Computed values

Calculations on MgAgF3 (space group R-3) with PBEsol yield a computed energy gap of 1.81 eV.
Calculations on tetragonal Cs₂ZnCl₄ (space group No. 139) with HSE06+BSE yield an Eb (lowest direct exciton) of 0.886 eV, a lowest bright exciton energy of 4.175 eV and an index of refraction at 589 nm (excitons included) of 1.857. As measured, Cs2ZnCl4 (Pnma) has a refractive index of 1.59 (at 589 nm, middle principal value).
Calculations on trigonal BaNaMg₂In₂ (space group No. 164) with PBEsol yield a volume of 29.6 Å^3/atom.
With PET-OMAD-S (machine-learned potential), we obtain for NiAs-type PtSn (biaxially strained by +1.6% in the (112̄0) plane) a frequency of the lowest Γ-point optical mode (negative values denote imaginary frequencies) of 76.53 cm⁻¹.
With PBEsol, we obtain for rhombohedral Au₃Sn₂Pb (space group No. 155) a D(E) averaged from about 0.4 eV below to about 0.4 eV above EF of 0.357 states/eV per atom.
Calculations on In4PAsSb2 (space group R3m) with PET-OMAD-S (machine-learned potential) yield a formation energy from the elements of -0.10 eV/atom.
Calculations on Cu4MnSe4 (space group I-42m) with N12 yield a formation energy from the elements of -0.19 eV/atom.
With PBEsol, we obtain for tetragonal RbK₂WS₄ (space group No. 121) a formation energy from the elements of -0.95 eV/atom.
With HSE06, we obtain for rhombohedral Ga₄AlP₂As₃ (space group No. 160) (biaxially strained by +3% in the (0001) plane) a strain perpendicular to the (0001) plane of -1.246 %.
Calculations on trigonal NaLi₂LaP₂ (space group No. 164) with GW (G0W0 from PBE) yield a computed energy gap of 1.05 eV.
Calculations on Ag2UO4 (space group I4/mmm) with HISS+SOC yield an average electron effective mass of 0.59 m0.
With PET-OMat-S (machine-learned potential), we obtain for Cd5ZnSe6 (space group P3m1) a volume of 28.8 Å^3/atom.
With HSE06+D3(BJ), we obtain for monoclinic Al₃InSe₈ (space group No. 8) (remark: doubtful: it includes the strain energy of another functional's geometry) a ΔH_mix relative to InSe₂ (C2/m) and AlSe₂ (C2/m) of 19.07 meV atom⁻¹.
Calculations on rhombohedral PdCuO₂ (space group No. 166) with LDA yield an elastic stiffness constant C13 of 171.9 GPa, an elastic stiffness constant C33 of 578.7 GPa, an elastic stiffness constant C44 of 39.34 GPa, an isotropic Poisson ratio (VRH) of 0.377, a vL (polycrystal) of 5.871 km s⁻¹ and an isotropic aggregate VS of 2.610 km s⁻¹.
With PET-OMat-S (machine-learned potential), we obtain for hexagonal YZr₃ (space group No. 187) a formation energy from the elements of 0.06 eV/atom.
Calculations on NiAs-type IrSn (space group No. 194) (biaxially strained by +1.5% in the (112̄0) plane) with HSE06 yield a computed energy gap of 0.00 eV.
Calculations on Cs2RbNbSe3Te (space group Cm) with HSE06 yield a ΔH_mix relative to Rb₃NbSe₃Te (R3m) and Cs₃NbSe₃Te (R3m) of 0.117 meV atom⁻¹.
Calculations on TiMo2S4Se2 (space group P-3m1) with r²SCAN+rVV10 yield a frequency of the lowest Γ-point optical mode (negative values denote imaginary frequencies) of 23.61 cm⁻¹.
With r2SCAN, we obtain for rhombohedral Ga₅N₂As₂Sb (space group No. 160) (biaxially strained by +1% in the (0001) plane) a strain perpendicular to the (0001) plane of -0.422 %.
Calculations on NaRhSSe (space group R3m) with PBEsol yield a computed energy gap of 0.54 eV.
Calculations on Sc2ZrGaN (space group P4/mmm) with r²SCAN+D3(BJ)-ATM yield a volume of 16.7 Å^3/atom.
With SCAN+rVV10, we obtain for trigonal SnB₂O₃H₂ (space group No. 157) a computed energy gap of 2.89 eV.
With OFR2, we obtain for hexagonal Ca₃NiAl₃Si₂ (space group No. 189) a volume of 19.2 Å^3/atom.
Calculations on Ag2Te2S (space group C2/m) with r²SCAN+SOC yield a volume of 27.4 Å^3/atom.